| Formula | Space group | Case | Functional | Remark | Result |
|---|---|---|---|---|---|
| monoclinic Ga₂O₃ | - | point defect Hf_Ga, octahedrally coordinated Ga site, q = +1, defect density 1e20 cm⁻³, without phonon-carrier scattering | HSE06 (partly with r²SCAN force constants) + T-matrix and Boltzmann transport | the same calculation in r2SCAN missed its lab check on dopants that give free carriers; the defect's scattering is probably a little low; the longest shear waves are probably too slow | avg. phonon-defect scattering rate (ΔIFC only, f = 1 THz) 0.072 ns⁻¹ |
| C | Fd3̄m | point defect Feᵢ, defect charge +1, spin moment 1 μB, 1×10²⁰ defects per cm³, phonon-electron scattering not included | HSE06 (partly with r²SCAN force constants) + T-matrix and Boltzmann transport | the same calculation in r2SCAN missed its lab check on dopants that give free carriers; leaves out scattering by the defect's spin or reorientation; from a small supercell, whose images affect the defect strongly | avg. phonon-defect scattering rate (ΔIFC only, f = 4 THz) 5.9 ns⁻¹; avg. phonon-defect scattering rate (ΔIFC only, f = 6 THz) 65 ns⁻¹; avg. phonon-defect scattering rate (ΔIFC only, f = 8 THz) 390 ns⁻¹; avg. phonon-defect scattering rate (ΔIFC only, f = 12 THz) 180 ns⁻¹; avg. phonon-defect scattering rate (ΔIFC only, f = 16 THz) 190 ns⁻¹; avg. phonon-defect scattering rate (ΔIFC only, f = 24 THz) 200 ns⁻¹ |
| AlN | - | point defect Oᵢ, net charge -2 per defect, number density 1 x 10^20/cm^3, scattering by free charge carriers excluded | HSE06 (partly with r²SCAN force constants) + T-matrix and Boltzmann transport | the same calculation in r2SCAN missed its lab check on dopants that give free carriers; the defect's scattering is probably a little low | avg. phonon-defect scattering rate (ΔIFC only, f = 2 THz) 2.3 ns⁻¹; avg. phonon-defect scattering rate (ΔIFC only, f = 3 THz) 15 ns⁻¹; avg. phonon-defect scattering rate (ΔIFC only, f = 4 THz) 76 ns⁻¹; avg. phonon-defect scattering rate (ΔIFC only, f = 6 THz) 170 ns⁻¹; avg. phonon-defect scattering rate (ΔIFC only, f = 8 THz) 140 ns⁻¹; avg. phonon-defect scattering rate (ΔIFC only, f = 12 THz) 130 ns⁻¹ |
| wurtzite ZnO | P63mc | interstitial F, charge -1, no free-carrier scattering, 1e20 defects/cm³ | r²SCAN + T-matrix and Boltzmann transport | this method missed its lab check on dopants that give free carriers; the defect's scattering is probably a little low; the longest shear waves are probably too slow | avg. phonon-defect scattering rate (ΔIFC only, f = 0.5 THz) 0.037 ns⁻¹; avg. phonon-defect scattering rate (ΔIFC only, f = 1 THz) 0.51 ns⁻¹ |
| cubic In₂O₃ | - | point defect N_O, 1 × 10²⁰ cm⁻³ neutral defects, each with 1 unpaired spin | r²SCAN + T-matrix and Boltzmann transport | this method missed its lab check; leaves out scattering by the defect's spin or reorientation | avg. phonon-defect scattering rate (ΔIFC only, f = 0.5 THz) 0.016 ns⁻¹; avg. phonon-defect scattering rate (ΔIFC only, f = 1 THz) 0.26 ns⁻¹; avg. phonon-defect scattering rate (ΔIFC only, f = 1.5 THz) 1.5 ns⁻¹; avg. phonon-defect scattering rate (ΔIFC only, f = 2 THz) 5.3 ns⁻¹; avg. phonon-defect scattering rate (ΔIFC only, f = 3 THz) 18 ns⁻¹; avg. phonon-defect scattering rate (ΔIFC only, f = 4 THz) 18 ns⁻¹ |
| c-BN | - | point defect Mg_B, charge state +1, 2 unpaired electrons, free-carrier scattering neglected, defect concentration 1 × 10²⁰ cm⁻³ | PBEsol (partly with r²SCAN force constants) + T-matrix and Boltzmann transport | the same calculation in r2SCAN missed its lab check on dopants that give free carriers; the defect's scattering is probably a little low; leaves out scattering by the defect's spin or reorientation; rough, as its spin state depends on the k-points | avg. phonon-defect scattering rate (ΔIFC only, f = 3 THz) 0.38 ns⁻¹; avg. phonon-defect scattering rate (ΔIFC only, f = 4 THz) 1.3 ns⁻¹; avg. phonon-defect scattering rate (ΔIFC only, f = 6 THz) 8.9 ns⁻¹; avg. phonon-defect scattering rate (ΔIFC only, f = 8 THz) 49 ns⁻¹; avg. phonon-defect scattering rate (ΔIFC only, f = 12 THz) 230 ns⁻¹; avg. phonon-defect scattering rate (ΔIFC only, f = 16 THz) 120 ns⁻¹ |
| 3C-SiC | F4̄3m | point defect Be_C, q = +4, Be relaxed off-site to a vacancy–interstitial-like geometry, no electron–phonon scattering, defect density 1e20 cm⁻³ | r²SCAN + T-matrix and Boltzmann transport | this method missed its lab check on dopants that give free carriers; the defect's scattering is probably a little low | avg. phonon-defect scattering rate (ΔIFC only, f = 2 THz) 0.31 ns⁻¹; avg. phonon-defect scattering rate (ΔIFC only, f = 3 THz) 2.0 ns⁻¹; avg. phonon-defect scattering rate (ΔIFC only, f = 4 THz) 9.5 ns⁻¹; avg. phonon-defect scattering rate (ΔIFC only, f = 6 THz) 250 ns⁻¹; avg. phonon-defect scattering rate (ΔIFC only, f = 8 THz) 160 ns⁻¹; avg. phonon-defect scattering rate (ΔIFC only, f = 12 THz) 150 ns⁻¹ |
| wurtzite BeO | - | point defect Fᵢ, net charge -1 per defect, number density 1 x 10^20/cm^3, scattering by free charge carriers excluded | r²SCAN + T-matrix and Boltzmann transport | this method missed its lab check on dopants that give free carriers; the defect's scattering is probably a little low | avg. phonon-defect scattering rate (ΔIFC only, f = 3 THz) 2.4 ns⁻¹; avg. phonon-defect scattering rate (ΔIFC only, f = 4 THz) 8.7 ns⁻¹; avg. phonon-defect scattering rate (ΔIFC only, f = 6 THz) 64 ns⁻¹; avg. phonon-defect scattering rate (ΔIFC only, f = 8 THz) 220 ns⁻¹; avg. phonon-defect scattering rate (ΔIFC only, f = 12 THz) 170 ns⁻¹; avg. phonon-defect scattering rate (ΔIFC only, f = 16 THz) 190 ns⁻¹ |
| InP | - | point defect B_In, defect conc. 1E20/cm³, charge 0 | HSE06 (partly with r²SCAN force constants) + T-matrix and Boltzmann transport | the same calculation in r2SCAN missed its lab check | avg. phonon-defect scattering rate (ΔIFC only, f = 0.5 THz) 0.034 ns⁻¹; avg. phonon-defect scattering rate (ΔIFC only, f = 1 THz) 0.77 ns⁻¹; avg. phonon-defect scattering rate (ΔIFC only, f = 1.5 THz) 7.7 ns⁻¹; avg. phonon-defect scattering rate (ΔIFC only, f = 2 THz) 35 ns⁻¹; avg. phonon-defect scattering rate (ΔIFC only, f = 3 THz) 65 ns⁻¹ |
| diamond cubic Si | Fd-3m | N on Si's site, charge +1, no free-carrier scattering, 1e20 defects/cm³ | HSE06 (partly with r²SCAN force constants) + T-matrix and Boltzmann transport | the same calculation in r2SCAN missed its lab check on dopants that give free carriers | avg. phonon-defect scattering rate (ΔIFC only, f = 1 THz) 0.0094 ns⁻¹; avg. phonon-defect scattering rate (ΔIFC only, f = 1.5 THz) 0.057 ns⁻¹; avg. phonon-defect scattering rate (ΔIFC only, f = 2 THz) 0.23 ns⁻¹; avg. phonon-defect scattering rate (ΔIFC only, f = 3 THz) 2.8 ns⁻¹; avg. phonon-defect scattering rate (ΔIFC only, f = 4 THz) 28 ns⁻¹; avg. phonon-defect scattering rate (ΔIFC only, f = 6 THz) 74 ns⁻¹ |
| corundum (Al₂O₃) | - | point defect Cuᵢ, net charge +1 per defect, number density 1 x 10^20/cm^3, scattering by free charge carriers excluded | PBEsol (partly with r²SCAN force constants) + T-matrix and Boltzmann transport | the same calculation in r2SCAN missed its lab check on dopants that give free carriers; the defect's scattering is probably a little low; rough, as an atom is too loosely held to be harmonic | avg. phonon-defect scattering rate (ΔIFC only, f = 2 THz) 15 ns⁻¹; avg. phonon-defect scattering rate (ΔIFC only, f = 3 THz) 10 ns⁻¹; avg. phonon-defect scattering rate (ΔIFC only, f = 4 THz) 24 ns⁻¹; avg. phonon-defect scattering rate (ΔIFC only, f = 6 THz) 81 ns⁻¹; avg. phonon-defect scattering rate (ΔIFC only, f = 8 THz) 130 ns⁻¹; avg. phonon-defect scattering rate (ΔIFC only, f = 12 THz) 160 ns⁻¹ |
| MgO | - | point defect B_Mg, off-centre B configuration, q = +1, n_def = 1 × 10^20 cm^-3, phonon–electron scattering omitted | r²SCAN + T-matrix and Boltzmann transport | this method missed its lab check on dopants that give free carriers; the defect's scattering is probably a little low | avg. phonon-defect scattering rate (ΔIFC only, f = 2 THz) 1.1 ns⁻¹; avg. phonon-defect scattering rate (ΔIFC only, f = 3 THz) 5.5 ns⁻¹; avg. phonon-defect scattering rate (ΔIFC only, f = 4 THz) 19 ns⁻¹; avg. phonon-defect scattering rate (ΔIFC only, f = 6 THz) 190 ns⁻¹; avg. phonon-defect scattering rate (ΔIFC only, f = 8 THz) 150 ns⁻¹; avg. phonon-defect scattering rate (ΔIFC only, f = 12 THz) 210 ns⁻¹ |
| zinc-blende BP | - | point defect La_B, charge state 0, optimized geometry with off-center La, 1E20 defects/cc | r²SCAN + T-matrix and Boltzmann transport | this method missed its lab check; rough, as an atom is too loosely held to be harmonic | avg. phonon-defect scattering rate (ΔIFC only, f = 1.5 THz) 2.1 ns⁻¹; avg. phonon-defect scattering rate (ΔIFC only, f = 2 THz) 190 ns⁻¹; avg. phonon-defect scattering rate (ΔIFC only, f = 3 THz) 200 ns⁻¹; avg. phonon-defect scattering rate (ΔIFC only, f = 4 THz) 20 ns⁻¹; avg. phonon-defect scattering rate (ΔIFC only, f = 6 THz) 140 ns⁻¹; avg. phonon-defect scattering rate (ΔIFC only, f = 8 THz) 150 ns⁻¹ |
| zinc-blende AlP | F-43m | O on P's site, charge -1, O relaxed off the site, no free-carrier scattering, 1e20 defects/cm³ | HSE06 (partly with r²SCAN force constants) + T-matrix and Boltzmann transport | the same calculation in r2SCAN missed its lab check on dopants that give free carriers; the defect's scattering is probably a little low | avg. phonon-defect scattering rate (ΔIFC only, f = 1 THz) 0.25 ns⁻¹; avg. phonon-defect scattering rate (ΔIFC only, f = 1.5 THz) 1.5 ns⁻¹; avg. phonon-defect scattering rate (ΔIFC only, f = 2 THz) 6.3 ns⁻¹; avg. phonon-defect scattering rate (ΔIFC only, f = 3 THz) 80 ns⁻¹; avg. phonon-defect scattering rate (ΔIFC only, f = 4 THz) 110 ns⁻¹; avg. phonon-defect scattering rate (ΔIFC only, f = 6 THz) 150 ns⁻¹ |
| beta-Si₃N₄ | - | point defect As_Si, net charge +1 per defect, number density 1 x 10^20/cm^3, scattering by free charge carriers excluded | HSE06 (partly with r²SCAN force constants) + T-matrix and Boltzmann transport | the same calculation in r2SCAN missed its lab check on dopants that give free carriers; the defect's scattering is probably a little low; this method makes the pure crystal's conductivity far too high | avg. phonon-defect scattering rate (ΔIFC only, f = 2 THz) 0.020 ns⁻¹; avg. phonon-defect scattering rate (ΔIFC only, f = 3 THz) 0.34 ns⁻¹; avg. phonon-defect scattering rate (ΔIFC only, f = 4 THz) 0.36 ns⁻¹; avg. phonon-defect scattering rate (ΔIFC only, f = 6 THz) 1.4 ns⁻¹; avg. phonon-defect scattering rate (ΔIFC only, f = 8 THz) 8.6 ns⁻¹; avg. phonon-defect scattering rate (ΔIFC only, f = 12 THz) 32 ns⁻¹ |
| rutile SnO₂ | P4₂/mnm | point defect Ca_Sn, net charge -2 per defect, number density 1 x 10^20/cm^3, scattering by free charge carriers excluded | PBEsol (partly with r²SCAN force constants) + T-matrix and Boltzmann transport | the same calculation in r2SCAN missed its lab check on dopants that give free carriers; the defect's scattering is probably a little low | avg. phonon-defect scattering rate (ΔIFC only, f = 1.5 THz) 0.96 ns⁻¹; avg. phonon-defect scattering rate (ΔIFC only, f = 2 THz) 11 ns⁻¹; avg. phonon-defect scattering rate (ΔIFC only, f = 3 THz) 60 ns⁻¹; avg. phonon-defect scattering rate (ΔIFC only, f = 4 THz) 61 ns⁻¹; avg. phonon-defect scattering rate (ΔIFC only, f = 6 THz) 110 ns⁻¹; avg. phonon-defect scattering rate (ΔIFC only, f = 8 THz) 74 ns⁻¹ |